Simulation summary

1. CH on Rh(111): rev-vdW-DF2 smallest bond length between C of the adsorbate and Rh of the surface 1.97 Å, intramolecular C–H bond length of the adsorbed species 1.10 Å